Compound; Space group; Theory; Remark; Result
W3RuN4; P3m1; DFT-HSE06; doubtful: it includes the strain energy of another functional's geometry; E_f 0.2 eV/atom
calcium hafnium zirconium antimonide (Ca3Hf2ZrSb6); No. 8; DFT-r2SCAN; -; "density of states N(E) averaged over approximately EF ± 0.4 eV 0.261 states/eV per atom; highest Γ-point phonon frequency of the simulation cell 194.2 cm⁻¹; formation energy referenced to the R3m phases of CaZrSb2 and CaHfSb2 0.120 meV per atom"